Calculated properties

We ran HSE06 on BaCaRe2H18 (P-3m1) (+2.4% axial strain in the [0001] direction) and found that its computed direct band gap is 4.690 eV. When Hg5S4Se (Imm2) is calculated with r2SCAN, the volume is 27 Å3/atom. When Sr2ZrTiO6 (I4/m) is calculated with MACE-MPA-0 (machine-learned potential), the formation enthalpy is -3.3 eV per atom. When Ba2TiSnO6 (Fm-3m) (pressurized to 8 GPa) is calculated with PBEsol, the volume is 13 Å3/atom.